A free-standing [110] nanowire (d = 0.6 nm) of Mo (molybdenum) [Im-3m, #229] (8 atoms per unit cell, T = 300 K, transport along the wire axis) was studied in PBEsol on rescaled r2SCAN geometries (remark: not checked against measurements; functionals differ widely on its moments; the k-mesh may miscount a channel), where its ballistic Landauer conductance equals 4.91 G₀, its ballistic conductance per unit cross-sectional area equals 1.37 ×10¹⁵ S/m², its area-normalized ballistic conductance relative to bulk equals 1.11 and its conductivity relative to bulk at the same constant relaxation time equals 0.297.

A free-standing [100] nanowire (d = 0.73 nm) of Co (cobalt) [Fm-3m, #225] (14 atoms per unit cell, T = 300 K, transport along the wire axis) was studied in RPBE on rescaled PBEsol geometries (remark: not checked against measurements), where its ballistic Landauer conductance equals 4.93 G₀, its ballistic conductance per unit cross-sectional area equals 0.865 ×10¹⁵ S/m², its area-normalized ballistic conductance relative to bulk equals 0.526, its conductivity relative to bulk at the same constant relaxation time equals 0.593 and its relative contribution of the majority spin channel to the total ballistic conductance equals 42 %.

Within RPBE on rescaled r2SCAN geometries, a free-standing [110] nanowire (d = 0.98 nm) of IrAl [Pm-3m, #221] (longitudinal transport at 300 K, one 24-atom Al12Ir12 unit per period) (remark: not checked against measurements) is found to have a ballistic electrical conductance for a chemical potential shift of -0.2 eV of 7.38 G₀, a ballistic electrical conductance for a chemical potential shift of -0.1 eV of 5.89 G₀, a ballistic electrical conductance for a chemical potential shift of +0.1 eV of 8.96 G₀ and a ballistic electrical conductance for a chemical potential shift of +0.2 eV of 6.91 G₀.

A free-standing [100] nanowire (d = 1.19 nm) of TiN (titanium nitride) [Fm-3m, #225] (longitudinal transport at 300 K, one 50-atom Ti25N25 unit per period) was studied in PBEsol on rescaled r2SCAN geometries (remark: not checked against measurements), where its ballistic electrical conductance for a chemical potential shift of -0.2 eV equals 14.8 G₀, its ballistic electrical conductance for a chemical potential shift of -0.1 eV equals 15.3 G₀, its ballistic electrical conductance for a chemical potential shift of +0.1 eV equals 15.4 G₀ and its ballistic electrical conductance for a chemical potential shift of +0.2 eV equals 14.1 G₀.

Within RPBE on rescaled r2SCAN geometries, a free-standing 0.55 nm diameter [10-10] nanowire of Os [P63/mmc] (8 atoms per repeat, 300 K, current along the wire) (remark: not checked against measurements; functionals differ widely on its moments; its moments gain little, and may vanish with more k-points) is found to have a ballistic Landauer conductance of 4.92 G₀, a ballistic conductance per unit cross-sectional area of 1.58 ×10¹⁵ S/m², an area-normalized ballistic conductance relative to bulk of 1.42 and a conductivity relative to bulk at the same constant relaxation time of 0.863.

A free-standing [2-1-10] nanowire (d = 0.48 nm) of NbSi2 (niobium disilicide) [P6222, #180] (longitudinal transport at 300 K, one 6-atom Nb2Si4 unit per period) was studied in r2SCAN (remark: not checked against measurements; partly reconstructed from the ideal cut; gapped, so only thermal carriers conduct and the value is very unsure), where its ballistic Landauer conductance equals 0.0384 G₀, its ballistic conductance per unit cross-sectional area equals 0.0163 ×10¹⁵ S/m², its area-normalized ballistic conductance relative to bulk equals 0.0455 and its conductivity relative to bulk at the same constant relaxation time equals 0.0332.

A free-standing [100] nanowire (d = 0.46 nm) of WSi2 (tungsten disilicide) [I4/mmm, #139] (longitudinal transport at 300 K, one 4-atom W2Si2 unit per period) was studied in RPBE on rescaled r2SCAN geometries (remark: not checked against measurements; the relaxation wasn't fully converged; functionals differ widely on its moments), where its ballistic Landauer conductance equals 3.68 G₀, its ballistic conductance per unit cross-sectional area equals 1.67 ×10¹⁵ S/m², its area-normalized ballistic conductance relative to bulk equals 12.8, its conductivity relative to bulk at the same constant relaxation time equals 12.7 and its relative contribution of the majority spin channel to the total ballistic conductance equals 54 %.

A free-standing [110] nanowire (d = 1.15 nm) of NiAl (nickel monoaluminide) [Pm-3m, #221] (longitudinal transport at 300 K, one 36-atom Al18Ni18 unit per period) was studied in RPBE on rescaled r2SCAN geometries (remark: not checked against measurements; functionals differ widely on its moments; its moments gain little, and may vanish with more k-points), where its ballistic electrical conductance for a chemical potential shift of -0.2 eV equals 10.5 G₀, its ballistic electrical conductance for a chemical potential shift of -0.1 eV equals 12.3 G₀, its ballistic electrical conductance for a chemical potential shift of +0.1 eV equals 10.1 G₀ and its ballistic electrical conductance for a chemical potential shift of +0.2 eV equals 9.97 G₀.

Within RPBE on rescaled r2SCAN geometries, a free-standing [111] nanowire (d = 0.8 nm) of Rh (rhodium) [Fm-3m, #225] (24 atoms per unit cell, T = 300 K, transport along the wire axis) (remark: not checked against measurements) is found to have a ballistic electrical conductance for a chemical potential shift of -0.2 eV of 4.62 G₀, a ballistic electrical conductance for a chemical potential shift of -0.1 eV of 4.38 G₀, a ballistic electrical conductance for a chemical potential shift of +0.1 eV of 5.05 G₀ and a ballistic electrical conductance for a chemical potential shift of +0.2 eV of 5.32 G₀.

A free-standing [110] nanowire (d = 1.57 nm) of Cu (copper) [Fm-3m, #225] (43 atoms per unit cell, T = 300 K, transport along the wire axis) was studied in PBEsol on rescaled r2SCAN geometries (remark: not checked against measurements), where its ballistic Landauer conductance equals 28.6 G₀, its ballistic conductance per unit cross-sectional area equals 1.15 ×10¹⁵ S/m², its area-normalized ballistic conductance relative to bulk equals 0.971 and its conductivity relative to bulk at the same constant relaxation time equals 0.870.

Within PBEsol on rescaled r2SCAN geometries, a free-standing [111] nanowire (d = 0.59 nm) of PtAl [P213, #198] (longitudinal transport at 300 K, one 16-atom Al8Pt8 unit per period) (remark: not checked against measurements; partly reconstructed from the ideal cut) is found to have a ballistic electrical conductance for a chemical potential shift of -0.2 eV of 1.04 G₀, a ballistic electrical conductance for a chemical potential shift of -0.1 eV of 0.993 G₀, a ballistic electrical conductance for a chemical potential shift of +0.1 eV of 1.08 G₀ and a ballistic electrical conductance for a chemical potential shift of +0.2 eV of 2.13 G₀.

Within RPBE on rescaled r2SCAN geometries, a free-standing [0001] nanowire (d = 0.96 nm) of Pd2Si (palladium silicide) [P-62m, #189] (longitudinal transport at 300 K, one 18-atom Pd12Si6 unit per period) (remark: not checked against measurements) is found to have a ballistic Landauer conductance of 6.51 G₀, a ballistic conductance per unit cross-sectional area of 0.676 ×10¹⁵ S/m², an area-normalized ballistic conductance relative to bulk of 1.42 and a conductivity relative to bulk at the same constant relaxation time of 1.09.

A free-standing [110] nanowire (d = 0.61 nm) of ZrN (zirconium nitride) [Fm-3m, #225] (longitudinal transport at 300 K, one 8-atom Zr4N4 unit per period) was studied in r2SCAN (remark: not checked against measurements; magnetic here, unlike the bulk, perhaps spuriously; very sensitive to the Fermi level), where its ballistic Landauer conductance equals 1.21 G₀, its ballistic conductance per unit cross-sectional area equals 0.317 ×10¹⁵ S/m², its area-normalized ballistic conductance relative to bulk equals 0.281, its conductivity relative to bulk at the same constant relaxation time equals 0.0911 and its max(Gup, G_down)/G_total in the ballistic limit equals 50 %.

A free-standing [100] nanowire (d = 0.62 nm) of IrSi (iridium monosilicide) [Pnma, #62] (longitudinal transport at 300 K, one 12-atom Ir6Si6 unit per period) was studied in r2SCAN (remark: not checked against measurements; magnetic here, unlike the bulk, perhaps spuriously; functionals differ widely on its moments), where its ballistic Landauer conductance equals 2.00 G₀, its ballistic conductance per unit cross-sectional area equals 0.506 ×10¹⁵ S/m², its area-normalized ballistic conductance relative to bulk equals 2.69, its conductivity relative to bulk at the same constant relaxation time equals 4.56 and its relative contribution of the majority spin channel to the total ballistic conductance equals 26 %.